With r2SCAN meta-GGA, we obtain for Pt$_4$B$_3$ (C2/c) a states at the Fermi level per eV per atom of its element (Pt 5d) of 0.20 and a states at the Fermi level per eV per atom of its element (B 2p) of 0.18.

Calculations on HfZnGe$_2$ (P4/nmm) with r2SCAN meta-GGA yield a states at the Fermi level per eV per atom of its element (Hf 5d) of 0.22, a states at the Fermi level per eV per atom of its element (Zn 3d) of 0.005, a states at the Fermi level per eV per atom of its element (Ge 4s) of 0.022 and a states at the Fermi level per eV per atom of its element (Ge 4p) of 0.14.

With r2SCAN meta-GGA, we obtain for Ca3Sn (P63/m) a states at the Fermi level per eV per atom of its element (Ca 3d) of 0.29, a states at the Fermi level per eV per atom of its element (Sn 5s) of 0.002 and a states at the Fermi level per eV per atom of its element (Sn 5p) of 0.051.

Calculations on BaMgPtZn2 (Imm2) with r2SCAN meta-GGA yield a states at the Fermi level per eV per atom of its element (Ba 5d) of 0.76, a states at the Fermi level per eV per atom of its element (Pt 5d) of 0.17 and a states at the Fermi level per eV per atom of its element (Zn 3d) of 0.007.